* CsCl-type NiAl Σ3 (112)[1-10] symmetric tilt boundary with W replacing Ni, 1.24 solute atoms per nm²: RPBE (remark: not checked against measurements) segregation energy from the same sort of site in bulk NiAl (negative if bound) (most stable site) -0.40 eV